compound & symmetry & functional & bulk modulus [GPa] \\
\hline
Mo$_6$RuAlC$_4$ & No. 187 & PBEsol & 270 \\